Q: What does DFT-r2SCAN give for a (1 0 0) slab of AlRhGe [P2_1/m]?
A: The H adsorption energy (r2SCAN) is -0.131 eV, the energy of adsorption of CO (r²SCAN meta-GGA) is -0.73 eV and the r2SCAN adsorption energy of H relative to that of CO is 0.60 eV.

Q: What does DFT-r2SCAN give for NiTe7Se8O32 [P1] (remark: the magnetic order is undecided)?
A: The net spin moment is 0.04 Bohr magnetons per atom.

Q: What does the study of a defect (r2SCAN+rVV10, along one configuration coordinate) give for Pd_Sb in ordered Sb2Se1.5S1.5 [Pmc2_1]?
A: The full width at half maximum of the defect emission at room temperature is 0.33 eV and the Huang-Rhys factor of the defect is 25.4.

Task: estimate the r2SCAN+rVV10 result for a (0 1 1) slab of Pb2Rb2Te3 [Pnma].
Answer: surface formation energy 0.30 J/m²

Task: estimate the DFT-r2SCAN result for AlCuLi2 [F-43m].
Answer: volumetric mass density 3.19 g/cm3, energy above the convex hull of competing phases 8 meV/atom, cohesive energy Ec 2.83 eV atom⁻¹ and total DOS at the Fermi energy 0.31 per eV per atom

Task: estimate the r2SCAN+rVV10 result for a (1 0 3) slab of BiIn2Se [I4_1/amd].
Answer: surface formation energy 0.54 J/m²

Q: What does an optimally tuned hybrid with spin-orbit coupling give for AlAg2BS4 [I-4]?
A: The theoretical electronic band gap is 3.69 eV.

Task: estimate the the RPA on parting layers (on PBEsol's orbitals, with r2SCAN+rVV10's spacing and relaxation) result for In2Mg2Te5 [P-3m1].
Answer: exfoliation energy per unit area at the RPA level 12.6 meV/Å²

Q: What does r2SCAN+rVV10 give for ZnErAsO [P4/nmm]?
A: The formation energy from the elements is -2.10 eV atom⁻¹.

Q: What does DFT-r2SCAN give for P at infinite dilution in ordered Zr0.125Ti0.875N [Fm-3m]?
A: The E_sol(P_N) is 0.70 eV, the E_sol(P_N) at the solubility limit is 2.83 eV and the volume change per P atom substituting for N is 11.3 Å³.

Task: estimate the r2SCAN+U result for SrMg24Zn3Ni4O32 [I4/mmm].
Answer: formation energy from the elements -2.65 eV atom⁻¹

Q: What does DFT-r2SCAN give for CuRh2Ti [P4/mmm]?
A: The transport spin polarisation Pt (negative for minority spin) is 0.00 %, the smallest principal plasma frequency is 3.26 eV, the largest plasma energy ħω_p along any direction is 4.33 eV, the ρλ product is 10.0 10⁻¹⁶ Ω m², the minimum ρλ over the transport axes is 8.4 10⁻¹⁶ Ω m² and the product of bulk resistivity and mean free path along the least favourable axis is 16.0 10⁻¹⁶ Ω m².